Computed values

We ran PET-OMat-S (machine-learned potential) on BaCa2SeO6 (R-3) ((0001) plane strained biaxially by -1%) and found that its ΔE vs. the undeformed cell is 2.107 meV atom⁻¹ and its average in-plane stress (tensile positive) is -2.312 GPa.

We ran r2SCAN on In2GaAlP4 (Pm) (-3% uniaxial strain along [010], other dimensions held) and found that its ΔE vs. the undeformed cell is 9.401 meV atom⁻¹ and its uniaxial stress (tension positive) is -4.465 GPa.

When Pt2NiCuAl2 (R3m) (+2.25% [1-100]/[11-20] shear strain) is calculated with PET-OMat-S (machine-learned potential), the ΔE vs. the undeformed cell is 0.319 meV atom⁻¹ and the shear stress component is 0.239 GPa.

We ran SOGGA on Ba2OsBiO6 (R-3) (-1.5% uniaxial strain along [1-100]) (remark: not the ground state; doubtful: the cells may differ in a second way, such as a distortion that only some of them made, so their differences needn't come from the stated change) and found that its ΔE vs. the undeformed cell is 0.147 meV atom⁻¹ and its uniaxial stress (tension positive) is 0.743 GPa.

When Fr6H2BrCl3 (Cm) (+3% biaxial strain in the (100) plane, other dimensions held) is calculated with r2SCAN, the ΔE vs. the undeformed cell is 5.100 meV atom⁻¹ and the average in-plane stress (tensile positive) is 0.602 GPa.

When Sb2SSeTe (P2_1/m) ((010) plane strained biaxially by +3%) is calculated with r2SCAN+D3(BJ), the ΔE vs. the undeformed cell is 4.845 meV atom⁻¹ and the average in-plane stress (tensile positive) is 0.737 GPa.

When NaAg2InCl6 (R3) ((0001) plane strained biaxially by -1.5%) is calculated with PBEsol, the ΔE vs. the undeformed cell is 1.545 meV atom⁻¹ and the average in-plane stress (tensile positive) is -0.688 GPa.

When Sn3SeS5 (P3m1) ((0001) plane strained biaxially by +1.5%) is calculated with PET-MAD-S 1.6+D3(BJ) (machine-learned potential), the ΔE vs. the undeformed cell is 5.108 meV atom⁻¹ and the average in-plane stress (tensile positive) is 2.275 GPa.

When zinc-blende aluminium phosphide (uniaxial strain ∥ [111]: +3.6%, transverse dimensions constant) is calculated with r2SCAN+D3(BJ)-ATM, the ΔE vs. the undeformed cell is 14.46 meV atom⁻¹ and the uniaxial stress (tension positive) is 6.188 GPa.

When Cd2Zn3S2Te3 (R3m) (+2.4% biaxial strain in the (0001) plane) is calculated with r2SCAN, the ΔE vs. the undeformed cell is 9.121 meV atom⁻¹ and the average in-plane stress (tensile positive) is 2.159 GPa.

When ordered BaS0.25Se0.75 (Cmmm) ((100) plane strained biaxially by +1.2%) is calculated with r2SCAN+SOC, the ΔE vs. the undeformed cell is 2.406 meV atom⁻¹ and the average in-plane stress (tensile positive) is 0.884 GPa.

When ordered Mg0.5Hg0.5O (R-3m) (-1.2% [0001] uniaxial strain) is calculated with rev-vdW-DF2, the ΔE vs. the undeformed cell is 2.368 meV atom⁻¹ and the uniaxial stress (tension positive) is -4.506 GPa.

When chalcopyrite MgSiN2 (I-42d) (+1.5% uniaxial strain along [110]) is calculated with PBEsol, the ΔE vs. the undeformed cell is 1.302 meV atom⁻¹ and the uniaxial stress (tension positive) is 2.644 GPa.

When SnSi4Ge2C (Cm) (-4.5% biaxial strain in the (001) plane, other dimensions held) is calculated with HISS, the ΔE vs. the undeformed cell is 59.49 meV atom⁻¹ and the average in-plane stress (tensile positive) is -11.98 GPa.

We ran r2SCAN+D3(BJ) on InAlPAs (Pmm2) (+1.5% [001] uniaxial strain) and found that its ΔE vs. the undeformed cell is 1.146 meV atom⁻¹ and its uniaxial stress (tension positive) is 1.044 GPa.

We ran PET-MAD-S 1.6 (machine-learned potential) on zinc fluorotitanate (Fm-3m) ((001) plane strained biaxially by +1.5%) and found that its ΔE vs. the undeformed cell is 4.056 meV atom⁻¹ and its average in-plane stress (tensile positive) is 2.846 GPa.

When GaAl5P5As (Cm) ((001) plane strained biaxially by +1%) is calculated with PBEsol, the ΔE vs. the undeformed cell is 2.235 meV atom⁻¹ and the average in-plane stress (tensile positive) is 1.707 GPa.

We ran PBEsol on Ca2SF2 (P-3m1) (+4.5% shear strain between [0001] and [1-100]) and found that its ΔE vs. the undeformed cell is 5.269 meV atom⁻¹ and its shear stress component is 2.203 GPa.

We ran GFN1-xTB (tight binding) on rhombohedral boron nitride ((0001) plane strained biaxially by -1.5%) and found that its ΔE vs. the undeformed cell is 14.63 meV atom⁻¹ and its average in-plane stress (tensile positive) is -17.48 GPa.

When W2SO5 (P4mm) ((110) plane strained biaxially by +1%) is calculated with r2SCAN+rVV10 (remark: doubtful: it relaxed to a cell whose proportions differ from the given one's by over 8%), the ΔE vs. the undeformed cell is 2.414 meV atom⁻¹ and the average in-plane stress (tensile positive) is 2.166 GPa.

We ran r2SCAN+D3(BJ) on ordered In0.5Ga0.5Se (P3m1) (+3% [11-20]/[0001] shear strain) and found that its ΔE vs. the undeformed cell is 0.668 meV atom⁻¹ and its shear stress component is 0.257 GPa.

We ran PET-OMAD-S (machine-learned potential) on PbCdSn2Se4 (P2/m) ((001) plane strained biaxially by -0.8%) and found that its ΔE vs. the undeformed cell is 0.516 meV atom⁻¹ and its average in-plane stress (tensile positive) is -0.401 GPa.

When Li3PTeSe3 (Cm) (+1.5% biaxial (100) strain at constant perpendicular cell length) is calculated with PBEsol, the ΔE vs. the undeformed cell is 2.004 meV atom⁻¹ and the average in-plane stress (tensile positive) is 0.874 GPa.

When TeS2 (R-3m) (+3.6% uniaxial strain along [11-20], other dimensions held) is calculated with rev-vdW-DF2, the ΔE vs. the undeformed cell is 8.425 meV atom⁻¹ and the uniaxial stress (tension positive) is 2.963 GPa.